First-principles data

* SiCl/Rh(100), supercell area of 1.16 nm²: optB88-vdW//rev-vdW-DF2 mean formation energy per adsorbate (0.9 per nm², against SiH4(g), HCl(g) and H2(g)) -3.47 eV, mean formation energy per adsorbate (6.9 per nm², against SiH4(g), HCl(g) and H2(g)) -3.63 eV, mean formation energy per adsorbate (7.7 per nm², against SiH4(g), HCl(g) and H2(g)) -3.46 eV, mean formation energy per adsorbate (8.6 per nm², against SiH4(g), HCl(g) and H2(g)) -3.31 eV, mean formation energy per adsorbate (10.3 per nm², against SiH4(g), HCl(g) and H2(g)) -2.99 eV
* an adlayer of OH on Al-terminated Ni2Al3(10-11), 1.21 nm² cell: RPBE//rev-vdW-DF2 (remark: not checked against measurements; the surface itself rearranges) mean formation energy per adsorbate (8.3 per nm², against H2O(g) and H2(g)) -1.25 eV, mean formation energy per adsorbate (12.4 per nm², against H2O(g) and H2(g)) -1.16 eV
* an adlayer of atomic O on Al/Cu-terminated θ-CuAl2(101), 1.41 nm² cell: rev-vdW-DF2 (remark: not checked against measurements; the surface itself rearranges; at best metastable in rev-vdW-DF2; may be far too high, as forms that rebuild the surface were set aside; the thin slab's top layer has slid) mean formation energy per adsorbate (14.9 per nm², against O2(g)) -4.27 eV
* adlayer of EtCp on Al-terminated NiAl(100), supercell area of 1.0 nm²: r2SCAN+rVV10//rev-vdW-DF2 (remark: not checked against measurements; at best metastable in rev-vdW-DF2; a forced packing, past saturation) mean formation energy per adsorbate (5.0 per nm², against CH4(g) and H2(g)) 7.23 eV